Crystal	Symmetry	Case	Theory	Remark	Magnetization M [μ_B/atom]	measured
MoSn2S4Se2	C2/m	-	rev-vdW-DF2	-	0.1	-
FeCo₂InN	#123	-	PBEsol+SOC	-	0.6	-
Rb₃CrH₆	#225	-	DFT-r2SCAN	-	0.3	-
Sr₂RuMnO₆	#124	-	mBEEF	-	0.5	-
FeCo₃Al₂	#123	-	MGGAC	-	0.9	-
MnPd2Au	Fm-3m	-	DFT-r2SCAN	-	1.2	-
ErV₂	#191	-	DFT-PBEsol	-	0.9	-
CoMn	P3m1	+1.2% biaxial strain in the (10-10) plane	r2SCAN-L	-	0.8	-
ferric iodide	#148	-	r2SCAN+SOC	-	1.2	-
CrPd₂Zn₆	#12	-	MS-PBEl	-	0.4	-
molybdenum tetrabromide	#12	ε_[001] = +0.8%, uniaxial	optPBE-vdW	-	0.2	-
CrAu₃	#221	under biaxial strain of +2% in the (001) plane	TM	-	1.1	-
Ti₂NbMoSe₈	#8	-	HISS	-	0.2	-
MnCoTiSi2	I-4m2	-	DFT-PBEsol	-	0.5	-
Ag₂Cr₂TiSe₆	#162	-	DFT (LDA)	-	0.5	-
TaMnAl₂	#123	cell parameters taken from VMnAl₂	PBEsol+SOC	-	0.5	-
HgReF₆	#148	-	DFT-PBEsol	-	0.1	-
Mn₂Co₄AlGe	#123	-	r2SCAN+rVV10	-	1.1	-
L21 Co₂MnGa	-	-	rMGGAC	-	1.1	saturation moment per atom 1.01 μB (L21, spontaneous magnetisation at 4.2 or 5 K)
MnPtAl	#194	-	DFT-r2SCAN	-	1.3	-
Sc6Ru4FeCo	P4/mmm	-	AM05	-	0.1	-
Cs₂MoI₃Br₃	#164	under biaxial strain of -2% in the (0001) plane	DFT-HSE06	-	0.2	-
Ba₂ScVO₆	#225	-	PBE+U	-	0.0	-
SrCo₃	#166	cell parameters taken from SrCu₃	DFT-PBEsol	-	1.0	-
Ca₂MnSbO₆	#12	+3.6% [001]/[010] shear strain	AK13	not the ground state	0.4	-
U₃Ru₂NiAl₃	#189	-	DFT-PBEsol	-	0.5	-
TaMoCo₅Ni	#123	-	PBEsol+SOC	-	0.1	-
Fe₅GaSi₂	#139	cell parameters taken from Fe₅GaGe₂	PBEsol+SOC	-	0.4	-
RhMnNi₂Se₈	#12	P = 4 GPa	DFT (LDA)	not the ground state	0.2	-
FePt₆Ni	#123	under biaxial strain of +4.5% in the (001) plane	HLE17	-	0.2	-
FeRh₄Si₂	#166	-	OFR2	-	0.6	-
Ca₂FeN₂	#12	-	DFT-PBEsol	not the ground state	0.4	-